First-principles data

bare Ru(0001), reaction Hf(NMe2)4 → C8H23HfN4* + H* (by C-H scission; Hf(NMe2)4 = tetrakis(dimethylamido)hafnium) at a full inhibitor layer of diethyl disulfide (bound by Et2S2 → 2 C2H5S*; 2.5 per nm²), less one molecule per cell,, 1.57 nm² cell, gas at 10 Pa by transition-state theory on optB88-vdW//r2SCAN+rVV10 (remark: not checked against measurements; an unconfirmed saddle; no path to this product was searched; with estimated vibrations) -> log10 of the reverse rate constant in s⁻¹ at 250 °C 5.2
pristine TiN(100), reaction [C4H9S]* + GaCl3 → Cl* + [C4H9S]GaCl2 at a full inhibitor layer of butanethiol (bound by BuSH → C4H9S* + ½ H2; 5.6 per nm²), less one molecule per cell,, 1.78 nm² cell, gas at 10 Pa by transition-state theory on optB88-vdW//r2SCAN+rVV10 (remark: not checked against measurements; from a constrained structure, not a true saddle; in the adsorbed product the ligand only bridges to the surface; the reference layer relaxed to a lower form; the top may be a constrained point on the way into the layer; with estimated vibrations) -> log10 of the reverse rate constant in s⁻¹ at 250 °C 1.4
amorphous HfO2 with 6.7 OH per nm², reaction Hf(NMe2)4 → HfC8H24N4(H)* (in which the surface's O-H bond parts, with what it took from the surface in brackets; Hf(NMe2)4 = tetrakis(dimethylamido)hafnium) at a full inhibitor layer of butyl(dimethylamino)dimethylsilane (bound by SiMe2(nBu)(NMe2) + H* → SiC6H15* + C2H7N; 2.5 per nm²), 1.19 nm² cell, gas at 10 Pa by transition-state theory on ωB97M-V//r2SCAN+rVV10 (remark: not checked against measurements; a product has no bond to the surface, and might desorb; one patch of a glass that a learned potential made; with estimated vibrations) -> log10 of the reverse rate constant in s⁻¹ at 250 °C 9.8
clean tungsten (110) surface, reaction [C7H17NO2Si]H* + Hf(NMe2)4 → [C7H17NO2Si]Hf(NMe2)3* + HNMe2 (Hf(NMe2)4 = tetrakis(dimethylamido)hafnium) at a full inhibitor layer of (3-aminopropyl)triethoxysilane (bound by APTES → SiC7H18NO2* + C2H5O*; 1.3 per nm²), 1.48 nm² cell, gas at 10 Pa by transition-state theory on rev-vdW-DF2//r2SCAN+rVV10 (remark: not checked against measurements; the reference layer relaxed to a lower form; with estimated vibrations) -> log10 of the reverse rate constant in s⁻¹ at 250 °C 7.8, Arrhenius activation energy of the gaseous product's desorption step, 250 °C 0.63 eV, lg(k_des/s⁻¹) for gaseous product desorption, T = 250 °C 12.1, log10 of the reaction probability per surface collision at 250 °C -12.4
bare CoSi₂(111) with the surface stacking sequence Si/Co/Si, reaction [C6H6N]* + Ru(tmm)(CO)3 → [C6H6N]Ru(tmm)(CO)2* + CO (Ru(tmm)(CO)3 = tricarbonyl(trimethylenemethane)ruthenium) at a full inhibitor layer of aniline (bound by aniline → C6H6N* + H*; 3.6 per nm²), less one molecule per cell,, 1.10 nm² cell, gas at 10 Pa by transition-state theory on rev-vdW-DF2//r2SCAN+rVV10 (remark: not checked against measurements; a lower path may exist; from a constrained structure, not a true saddle; with estimated vibrations) -> log10 of the reverse rate constant in s⁻¹ at 250 °C -4.9, log10 of the reaction probability per surface collision at 250 °C -24.5
bare Mo(110), reaction CoCp(CO)2 → C7H4CoO2* + H* (by C-H scission; CoCp(CO)2 = dicarbonyl(cyclopentadienyl)cobalt), 1.12 nm² cell, gas at 10 Pa by transition-state theory on r2SCAN+rVV10 (remark: this method missed its lab check on sticking probabilities; with estimated vibrations) -> log10 of the reverse rate constant in s⁻¹ at 250 °C 5.5, log10 of the reaction probability per surface collision at 250 °C 0.0
wurtzite CoO(0001) with 5.7 bridging OH per nm² (a model of native cobalt oxide), reaction SiMe2(NMe2)2 → SiMe2(NMe2)* + NMe2* (SiMe2(NMe2)2 = bis(dimethylamino)dimethylsilane), 1.40 nm² cell, gas at 10 Pa by transition-state theory on optB88-vdW//r2SCAN+rVV10 (remark: r2SCAN+rVV10 missed its lab check on sticking probabilities; this method nearly closes the oxide's gap) -> log10 of the reverse rate constant in s⁻¹ at 250 °C 0.0
bare Cu(111), reaction Ta(NtBu)(NMe2)3 → C10H26N4Ta* + H* (by C-H scission; Ta(NtBu)(NMe2)3 = (tert-butylimido)tris(dimethylamido)tantalum) at a full inhibitor layer of aniline (bound by aniline → C6H6N* + ½ H2; 5.4 per nm²), less one molecule per cell,, 1.48 nm² cell, gas at 10 Pa by transition-state theory on r2SCAN+rVV10 (remark: not checked against measurements; a product has no bond to the surface, and might desorb; with estimated vibrations) -> log10 of the reverse rate constant in s⁻¹ at 250 °C 3.6
hydroxylated hexagonal La2O3(0001), with 10.0 OH per nm², reaction O-H* + HfCp(NMe2)3 → O-Hf(C5H5)(NMe2)2* + HNMe2 (HfCp(NMe2)3 = (cyclopentadienyl)tris(dimethylamido)hafnium), 1.20 nm² cell, gas at 10 Pa by transition-state theory on rev-vdW-DF2//r2SCAN+rVV10 (remark: this method missed its lab check on sticking probabilities; the slab has a lower form; the surface has many forms, and lower ones may exist) -> log10 of the reverse rate constant in s⁻¹ at 250 °C 5.5, log10 of the reaction probability per surface collision at 250 °C -2.3
amorphous WO3 with 4.1 OH per nm² (a model of tungsten's native oxide), carrying the product of O-H* + Ru(EtCp)(NC4H4) → O-Ru(EtCp)* + pyrrole, reaction Ru(EtCp)* + H2 → RuH(EtCp)* + H* (with that H on an atom that held the fragment), 1.46 nm² cell, gas at 10 Pa by transition-state theory on optB88-vdW//r2SCAN+rVV10 (remark: not checked against measurements; one patch of a glass that a learned potential made; the reference surface relaxed to a lower form) -> log10 of the reverse rate constant in s⁻¹ at 250 °C 9.5
amorphous Si₃N₄, surface groups: 4.3 NH₂/nm² + 4.3 NH/nm², reaction NH2* + HexSH → C6H13S* + NH3 (HexSH = hexanethiol), 1.16 nm² cell, gas at 10 Pa by transition-state theory on optB88-vdW//r2SCAN+rVV10 (remark: r2SCAN+rVV10 missed its lab check on sticking probabilities; its edge-sharing tetrahedra may be unusually reactive; one patch of a glass that a learned potential made; the slab has a lower form) -> log10 of the reverse rate constant in s⁻¹ at 250 °C 0.9
bare amorphous Al2O3, reaction [C6H5N]H* + Ru(EtCp)2 → [C6H5N]Ru(EtCp)* + EtCpH (Ru(EtCp)2 = bis(ethylcyclopentadienyl)ruthenium) at a full inhibitor layer of aniline (bound by aniline → C6H6N* + H*; 2.7 per nm²), less one molecule per cell,, 1.11 nm² cell, gas at 10 Pa by transition-state theory on ωB97M-V//r2SCAN+rVV10 (remark: not checked against measurements; one patch of a glass that a learned potential made; with estimated vibrations) -> log10 of the reverse rate constant in s⁻¹ at 250 °C -0.2, Arrhenius activation energy of the gaseous product's desorption step, 250 °C 0.61 eV, lg(k_des/s⁻¹) for gaseous product desorption, T = 250 °C 12.1, log10 of the reaction probability per surface collision at 250 °C -31.3